First-principles data

DFT-HSE06 predicts that ordered Sn₀.₂Ge₀.₆Si₀.₂ [Imm2] has a DOS near E_F (about ±0.4 eV) of 0.013 states/eV per atom.
mBEEF gives a neutral Zn vacancy in ZnGaBi [F-43m] (24-atom cell, from the pure elements) (remark: doubtful: it includes the strain energy of another functional's geometry) a defect formation enthalpy ΔH_f of 0.21 eV.
DFT-HSE06 predicts that the (100) surface of platinum monoboride (PtB) [I4/mmm] (3.8 Å thin film) has a calculated bandgap of 0.00 eV.
DFT-r2SCAN predicts that a CaZnO₂(101̄0) slab [P3₁21] (11.0 Å thin film) has a CBM depth below vacuum of 2.20 eV.
optB88-vdW gives the Al_Ni defect in HfNbNiGe₂ [C2/m] (substituted fraction x = 1/6) a DOS near E_F (about ±0.4 eV) of 0.446 states/eV per atom.
DFT-PBEsol predicts that the Vac_Co⁰ defect in Sc₂IrCo [Fm3̄m] (32-atom host supercell) has a DOS near E_F (about ±0.4 eV) of 0.438 states/eV per atom, a spin polarisation of the electronic states near the Fermi level of 10.36 %, a total spin magnetic moment of the cell of 2.144 μ_B and a maximum local spin moment of 0.559 μ_B.
MACE-MPA-0 (machine-learned potential) gives the Cd_In defect (11-fold site) in CaPtIn₅ [P4/mmm] (substituted fraction x = 1/20) a ΔE_sub of 0.08 eV.
r2SCAN+rVV10 gives the (110) surface of Ti2Mo6Al [C2/m] (8.3 Å film) a DOS near E_F (about ±0.2 eV) of 0.951 states/eV per atom.
DFT (LDA) gives MnFe [R3̄m] a calculated bandgap of 0.00 eV.
rVV10 predicts that the (10-10) surface of Ti3Al [P63/mmc] (14.8 Å film) (remark: doubtful: it includes the strain energy of another functional's geometry) has a surface energy per unit area of 2.25 J m-2.
MACE-MPA-0 (machine-learned potential) gives Al4Ga3B3P8As2 [Cm] a formation enthalpy of -0.25 eV/atom.
DFT-r2SCAN gives the (100) surface of BaCaZnBi2 [Cmc21] (9.5 Å film) a surface energy per unit area of 0.63 J m-2.